Calculated properties

amorphous In-Zn oxide (In:Zn = 1:2), nearest metal to an H on metal at an O vacancy holding one H (charge -1; with two electrons trapped on metals)
functional: HSE06 ΔSCF on r2SCAN geometries
remark: not checked against measurements; a learned potential made the glass; most sites may ionize in a larger cell; some sites include a lasting rearrangement of the glass; most sites are probably less stable than at charge +1
1-sigma scatter of the Zn 2p core-electron binding energy shift (ΔCEBE) across 23 sites where the atom concerned is zinc: 0.20 eV

amorphous In-Zn oxide (In:Zn = 1:1), metal atom (of those within 4 Å) whose 1s level changes most at an O vacancy (charge +2)
functional: HSE06 ΔSCF on r2SCAN geometries
remark: not checked against measurements; a learned potential made the glass; some sites include a lasting rearrangement of the glass
1-sigma scatter of the Zn 2p core-electron binding energy shift (ΔCEBE) across 17 sites where the atom concerned is zinc: 0.36 eV

indium zinc oxide (amorphous, 1 In per 3 Zn), nearest metal to an H on metal at an O vacancy holding one H (charge +1)
functional: HSE06 ΔSCF on r2SCAN geometries
remark: not checked against measurements; a learned potential made the glass; some sites aren't minima in HSE06; some sites include a lasting rearrangement of the glass
1-sigma scatter of the Zn 2p core-electron binding energy shift (ΔCEBE) across 20 sites where the atom concerned is zinc: 0.23 eV